Calculated properties

Ti4NbMn5 (P4/mmm) by r²SCAN => energy above the convex hull 18 meV atom⁻¹
RbTeF6 (R-3m) by r²SCAN => energy above the convex hull 66 meV atom⁻¹, atomisation energy per atom 3.43 eV/atom, ρ 3.92 g/cm³, SOC-corrected formation energy -2.378 eV/atom
Rh₃Sm₇ (P6₃mc) by r²SCAN => energy above the convex hull 3 meV atom⁻¹
V5Al4 (I4/mmm) by r²SCAN => energy above the convex hull 126 meV atom⁻¹
IrCuCa₂O₆ (C2/m) by r2SCAN+U => energy above the convex hull 29 meV atom⁻¹
MnPdF6 (R-3) by r2SCAN+U => energy above the convex hull 0.0 meV atom⁻¹, ρ 4.62 g/cm³
NpBi₂K₃Te₆ (C2/m) by r2SCAN+rVV10 => energy above the convex hull 5 meV atom⁻¹
GaIn₉Ca₂ (P4/mmm) by r²SCAN => energy above the convex hull 68 meV atom⁻¹